DFT results

## bare Cu(111), Nb atom (bonded to 5 F, and to Cu of the surface) of intact adsorbed NbF5, coverage 1.14 per nm²
RPBE ΔSCF on r²SCAN+rVV10 geometries results
remark: its lab check passed, but had no case like this; its calibration, in a metal, may not carry over; less sure for a transition metal in a compound
core-level Nb 3d5/2 binding energy (from the Fermi level, calibrated to one measured line): 206.86 eV

## (OH + H)/Si(100)-(2×1) (one pair per dimer, all OH on one side of the row), Nb atom (bonded to 5 Cl, and to O of the surface) of intact adsorbed NbCl5, surface concentration Γ = 0.85 nm⁻²
r²SCAN ΔSCF on r²SCAN+rVV10 geometries results
remark: its lab check passed, but had no case like this; the surface is metastable, as it has a lower form; its calibration, in a metal, may not carry over; less sure, as electrons probably drifted into a level that the hole pulls down; less sure for a transition metal in a compound
core-level Nb 3d5/2 binding energy (from the vacuum level of the adsorbate-free surface, calibrated to one measured line): 211.30 eV